Computed values

compound; case; theory; remark; result
hydroxylated α-cristobalite SiO2(101) (single silanols, 4.9 OH/nm²); "C atom (in C2H6In; bonded to 3 H and In; one of 2 alike) of the adsorbed product of the step O-H* + InMe3 → O-InMe2* + CH4, coverage 0.61 per nm²"; r2SCAN+rVV10; the product may have lower forms; "d_C-H 1.09 angstrom; d_C-In 2.14 angstrom; height h above the top non-H atom of the adsorbate-free slab 2.0 angstrom"
the gas-phase abstraction Ni(tmeda)Cl2 + CH3 → Ni(CH3N(CH3)CH2CHN(CH3)CH3)Cl2 + CH4; tmeda: tetramethylethylenediamine; r2SCAN-D4//ωB97X-D3(BJ); "the same calculation in ωB97M-V missed its lab check on transition metals' reaction enthalpies; spin-contaminated"; ΔH_rxn at 298 K -92.2 kJ/mol
hydrogenated amorphous silicon nitride (a-SiN:H, 20 at.% H, Si44N62H26 supercell); reaction Si-H + H2O → Si-OH + H2 of one molecule with one Si-H bond, at one 1.48 Å bond picked as typical, with the attacked Si bonded to H at 1.48, N at 1.73, N at 1.74 and N at 1.81 Å, and the leaving H to 1 Si; PBE0-D3(BJ) on r2SCAN+rVV10 geometries; the glass is a bond-switching model; "calculated Γ-point band gap of the cell before the molecule is introduced 6.19 eV; calculated band gap E_g of the simulation cell (Γ point, pre-reactive complex) 6.18 eV; calculated supercell bandgap at the Γ point in the transition state 6.01 eV; calculated Γ-point electronic gap of the cell in the reaction's final state 6.18 eV"
In-Ga-Zn oxide (amorphous, 1:3:2 metal atomic ratio); O atom (bonded to 1 Ga and 2 Zn at 1.82 to 2.06 Å), defect-free, quenched sample 1; r²SCAN; "such values missed their lab check; a learned potential made the glass"; "C_Q(¹⁷O) 5.62 MHz; η (EFG) 0.88"
InGaZnO4 in a low-density amorphous state at 5.24 g/cm³; "O atom (bonded to 1 In and 2 Zn; 3.01 Å from the defect) at an O vacancy (charge +2; the missing O was bonded to 2 Ga and 1 Zn; nearest metals Ga at 1.8 Å, Ga at 2.0 Å, Zn at 2.3 Å, Zn at 3.0 Å and Zn at 3.7 Å)"; r²SCAN; "not checked against measurements; a learned potential made the glass; includes a lasting rearrangement of the glass; without the cell's charged background, about 0.2 eV higher per unit of positive charge; with the core hole its sign may differ"; "O 1s binding energy shift without final-state effects, relative to the O average in the defect-free film -0.09 eV; initial-state O 1s core-level binding energy shift relative to the same atom in the defect-free structure -0.05 eV"
electron-impact ion-pair formation from gas-phase Te(CF3)Cl giving Te(CF3)⁺ and Cl⁻; -; ωB97M-V//ωB97X-D3(BJ); not checked against measurements; thermochemical threshold E_th(0 K) 8.23 eV
scission of surface-bound CH2CH into surface-bound CH2 and CH on the N/Ti termination of TiN(100); -; optB88-vdW//rev-vdW-DF2; the same calculation in rev-vdW-DF2 missed its lab check; activation energy from the adsorbed reactant 2.26 eV
adsorbate-free m-ZrO2(-111); reaction Zr* + 2 BCl3(g) → [2 B in Zr's place, with 2 Cl adsorbed]* + ZrCl4(g) at a top Zr atom (originally bonded to 6 O), 1.33 nm² cell; RPBE//r2SCAN+rVV10; not checked against measurements; reaction energy ΔE of the surface conversion -3.36 eV